- InGa5As3Sb3 [Cm]: r2SCAN+D3(BJ)-ATM+SOC (remark: doubtful: it includes the strain energy of another functional's geometry) formation enthalpy -0.3 eV per atom
- CaMgN3Ta [P2_1/m, monoclinic], (100)-oriented surface, 11.5 Å film: DFT (PBEsol) E_vac − E_VBM 2.8 eV